Computed values

trigonal Ba$_3$OSe$_2$ (P-3m1, No. 164) by MS0 → hole effective mass (harmonic mean over directions) 0.626 m₀
rhombohedral GdLiO$_2$ (R-3m, No. 166) by HSE12s → hole effective mass (harmonic mean over directions) 1.175 m₀, largest atomic spin magnetic moment 6.959 μ_B
tetragonal AuLi$_5$O$_2$Te (P4/mmm, No. 123) by TASK (remark: doubtful) → hole effective mass (harmonic mean over directions) 0.514 m₀
RbKBaSnI6 (R3) by AM05 → hole effective mass (harmonic mean over directions) 1.152 m₀
orthorhombic Br$_3$ClCs$_2$F$_2$Se (Fmm2, No. 42) by PBEsol (remark: doubtful) → hole effective mass (harmonic mean over directions) 1.727 m₀
MgCd3Se2S2 (Cmm2) by r²SCAN → hole effective mass (harmonic mean over directions) 0.423 m₀, maximum zone-centre vibrational frequency of the computational cell 324.7 cm^-1, ΔH$_{mix}$ relative to MgCd$_3$S$_4$ (P-43m) and MgCd$_3$Se$_4$ (P-43m) 5.897 meV atom⁻¹
rhombohedral ClNaSeSr (R3m, No. 160) by PBEsol (remark: doubtful) → hole effective mass (harmonic mean over directions) 1.016 m₀
tetragonal CdHgS$_4$Zn$_2$ (P-42m, No. 111) by rev-vdW-DF2 → hole effective mass (harmonic mean over directions) 0.226 m₀, maximum zone-centre vibrational frequency of the computational cell 293.7 cm^-1, ΔH$_{mix}$ relative to Cd$_3$HgS$_4$ (P-43m) and Zn$_3$HgS$_4$ (P-43m) 4.354 meV atom⁻¹
tetragonal Hg$_2$In$_3$Li$_3$Te$_8$ (P-4, No. 81) by r²SCAN → hole effective mass (harmonic mean over directions) 0.311 m₀
Na5LiCl3Br3 (P1) by WC (remark: doubtful) → hole effective mass (harmonic mean over directions) 2.453 m₀
triclinic BiGaSSe$_3$ (P1, No. 1) by r²SCAN → hole effective mass (harmonic mean over directions) 0.571 m₀
orthorhombic Na$_2$P$_2$PdPtS$_8$ (Fmmm, No. 69) by optB88-vdW → hole effective mass (harmonic mean over directions) 1.579 m₀, ΔH$_{mix}$ relative to NaPdPS$_4$ (I4/mcm) and NaPtPS$_4$ (I4/mcm) -0.153 meV atom⁻¹
Sc4In3N7 (R3m) by r²SCAN → hole effective mass (harmonic mean over directions) 0.432 m₀
Sc2InAlN4 (R-3m) by LDA → hole effective mass (harmonic mean over directions) 0.645 m₀
trigonal F$_2$O$_6$P$_2$Se (P-3, No. 147) by SCAN+rVV10 → hole effective mass (harmonic mean over directions) 3.767 m₀
monoclinic Al$_2$As$_4$Ba$_2$Sr (C2/m, No. 12) by r²SCAN → hole effective mass (harmonic mean over directions) 0.594 m₀